First-principles data

When one Al atom on a perfect, vacancy-free 1T-PtS2 ML sheet (freestanding) (adsorption geometry, 48-atom sheet under periodic boundary conditions) is calculated with r²SCAN+rVV10, the HOMO energy referenced to vacuum at the atom-bearing face is -4.92 eV and the energy of the lowest unoccupied state referenced to the atom-side vacuum level is -4.46 eV.

We ran HSE06+rVV10 on r²SCAN+rVV10 geometries on Ga single atom on pristine 1H-phase MoSe2 monolayer, free-standing (adsorption geometry, 81-atom sheet under periodic boundary conditions) (remark: the spin state depends on the k-mesh) and found that its HOMO energy referenced to vacuum at the atom-bearing face is -4.05 eV and its energy of the lowest unoccupied state referenced to the atom-side vacuum level is -3.65 eV.

When one Sn atom on free-standing monolayer 1H-MoS2 with O in place of both S atoms of one column (where it lands, in a periodic sheet of 81 atoms) is calculated with r²SCAN+rVV10, the HOMO energy referenced to vacuum at the atom-bearing face is -4.52 eV and the energy of the lowest unoccupied state referenced to the atom-side vacuum level is -4.33 eV.

We ran HSE06+rVV10 on r²SCAN+rVV10 geometries on one Bi atom on free-standing monolayer h-BN with a four-atom hole (one N and its three neighbours) whose 6 rim atoms are replaced by O (where it lands, in a periodic sheet of 68 atoms) and found that its HOMO energy referenced to vacuum at the atom-bearing face is -5.07 eV and its energy of the lowest unoccupied state referenced to the atom-side vacuum level is -2.46 eV.

When one Ta atom on a perfect, vacancy-free 1T-PtSe2 ML sheet (freestanding) (adsorption geometry, 48-atom sheet under periodic boundary conditions) is calculated with r²SCAN+rVV10 (remark: the spin state depends on the k-mesh), the HOMO energy referenced to vacuum at the atom-bearing face is -4.97 eV and the energy of the lowest unoccupied state referenced to the atom-side vacuum level is -4.65 eV.

When one Fe atom on suspended single-layer 1H-MoS2 with two vertically aligned S vacancies, one per face (adsorption geometry, 79-atom sheet under periodic boundary conditions) is calculated with HSE06+rVV10 on r²SCAN+rVV10 geometries, the HOMO energy referenced to vacuum at the atom-bearing face is -5.53 eV and the energy of the lowest unoccupied state referenced to the atom-side vacuum level is -4.44 eV.

When Mn adatom on freestanding 1T-PtSe2 (monolayer) with an isolated Pt vacancy (adsorbed from above, 47-atom sheet supercell) is calculated with HSE06+rVV10 on r²SCAN+rVV10 geometries, the HOMO energy referenced to vacuum at the atom-bearing face is -6.02 eV and the energy of the lowest unoccupied state referenced to the atom-side vacuum level is -4.70 eV.

When single Bi atom on freestanding monolayer 1H-MoSe2 with one Mo and its six coordinating Se atoms removed (adsorption geometry, 74-atom sheet under periodic boundary conditions) is calculated with r²SCAN+rVV10, the HOMO energy referenced to vacuum at the atom-bearing face is -5.35 eV and the energy of the lowest unoccupied state referenced to the atom-side vacuum level is -5.15 eV.

When one Nb atom on a perfect GaS monolayer without a substrate (adsorption geometry, 64-atom sheet under periodic boundary conditions) is calculated with HSE06+rVV10 on r²SCAN+rVV10 geometries, the HOMO energy referenced to vacuum at the atom-bearing face is -3.91 eV and the energy of the lowest unoccupied state referenced to the atom-side vacuum level is -3.25 eV.

When one Ti atom on free-standing monolayer 1H-MoS2 with Nb in place of one Mo (where it lands, in a periodic sheet of 81 atoms) is calculated with HSE06+rVV10 on r²SCAN+rVV10 geometries, the HOMO energy referenced to vacuum at the atom-bearing face is -4.52 eV and the energy of the lowest unoccupied state referenced to the atom-side vacuum level is -3.66 eV.

We ran HSE06+rVV10 on r²SCAN+rVV10 geometries on one Cr atom on free-standing pristine monolayer 1T-ZrS2 (where it lands, in a periodic sheet of 48 atoms) and found that its HOMO energy referenced to vacuum at the atom-bearing face is -5.17 eV and its energy of the lowest unoccupied state referenced to the atom-side vacuum level is -4.84 eV.

We ran r²SCAN+rVV10 on single Pb atom on free-standing pristine h-BN monolayer (adsorption geometry, 72-atom sheet under periodic boundary conditions) and found that its HOMO energy referenced to vacuum at the atom-bearing face is -3.91 eV and its energy of the lowest unoccupied state referenced to the atom-side vacuum level is -2.51 eV.

We ran r²SCAN+rVV10 on Nb single atom + V_S(top) in free-standing 1T-PtS2 monolayer (adsorbed from above, 47-atom sheet supercell) and found that its HOMO energy referenced to vacuum at the atom-bearing face is -5.65 eV and its energy of the lowest unoccupied state referenced to the atom-side vacuum level is -4.53 eV.

When Mo (single atom) / free-standing 1L h-BN with divacancy (adsorption geometry, 70-atom sheet under periodic boundary conditions) is calculated with HSE06+rVV10 on r²SCAN+rVV10 geometries, the HOMO energy referenced to vacuum at the atom-bearing face is -5.04 eV and the energy of the lowest unoccupied state referenced to the atom-side vacuum level is -2.66 eV.

When single Zn atom on unsupported 1H-phase MoS2 monolayer with one Mo atom removed (adsorption geometry, 80-atom sheet under periodic boundary conditions) is calculated with r²SCAN+rVV10, the HOMO energy referenced to vacuum at the atom-bearing face is -5.83 eV and the energy of the lowest unoccupied state referenced to the atom-side vacuum level is -5.55 eV.

When one Sr atom on free-standing pristine monolayer 1T-ZrS2 (where it lands, in a periodic sheet of 48 atoms) is calculated with r²SCAN+rVV10 (remark: the spin state depends on the k-mesh), the HOMO energy referenced to vacuum at the atom-bearing face is -3.93 eV and the energy of the lowest unoccupied state referenced to the atom-side vacuum level is -3.83 eV.

We ran HSE06+rVV10 on r²SCAN+rVV10 geometries on one Pt atom on free-standing monolayer 1H-MoS2 with two S vacancies, one in each face and as close as they can be (where it lands, in a periodic sheet of 79 atoms) and found that its HOMO energy referenced to vacuum at the atom-bearing face is -6.22 eV and its energy of the lowest unoccupied state referenced to the atom-side vacuum level is -4.48 eV.

We ran r²SCAN+rVV10 on one Cu atom on free-standing monolayer h-BN with a six-atom hole (one ring) (where it lands, in a periodic sheet of 66 atoms) and found that its HOMO energy referenced to vacuum at the atom-bearing face is -4.22 eV and its energy of the lowest unoccupied state referenced to the atom-side vacuum level is -3.18 eV.

When single Nb atom on free-standing monolayer 1H-MoS2 with a V_MoS3 vacancy complex (one Mo and three neighbouring S, cut from the upper face) (adsorbed from above, 77-atom sheet supercell) is calculated with HSE06+rVV10 on r²SCAN+rVV10 geometries, the HOMO energy referenced to vacuum at the atom-bearing face is -6.07 eV and the energy of the lowest unoccupied state referenced to the atom-side vacuum level is -5.17 eV.

We ran r²SCAN+rVV10 on single Ir atom on S-deficient freestanding monolayer 1H-MoS2, one S atom removed from the top surface (adsorbed from above, 80-atom sheet supercell) and found that its HOMO energy referenced to vacuum at the atom-bearing face is -5.65 eV and its energy of the lowest unoccupied state referenced to the atom-side vacuum level is -5.08 eV.

When one Ru atom on a perfect, vacancy-free 1T-SnS2 ML sheet (freestanding) (adsorption geometry, 48-atom sheet under periodic boundary conditions) is calculated with HSE06+rVV10 on r²SCAN+rVV10 geometries, the HOMO energy referenced to vacuum at the atom-bearing face is -5.92 eV and the energy of the lowest unoccupied state referenced to the atom-side vacuum level is -5.03 eV.

We ran r²SCAN+rVV10 on free-standing pristine monolayer 1H-WSe2, at 6% biaxial tension and found that its highest occupied level relative to vacuum is -5.33 eV and its lowest unoccupied level relative to vacuum is -4.56 eV.

When one In atom on suspended single-layer 1H-MoS2 with a pair of neighbouring V_S in the upper face (adsorbed from above, 79-atom sheet supercell) is calculated with HSE06+rVV10 on r²SCAN+rVV10 geometries, the HOMO energy referenced to vacuum at the atom-bearing face is -5.61 eV and the energy of the lowest unoccupied state referenced to the atom-side vacuum level is -4.63 eV.

We ran r²SCAN+rVV10 on single Ti atom on free-standing ML h-BN with an B-rich 5-7 tilt grain boundary (B-B bonds, misorientation 21.8°) (adsorbed from above, 96-atom sheet supercell) (remark: the cell has a second, opposite boundary) and found that its HOMO energy referenced to vacuum at the atom-bearing face is -3.44 eV and its energy of the lowest unoccupied state referenced to the atom-side vacuum level is -2.52 eV.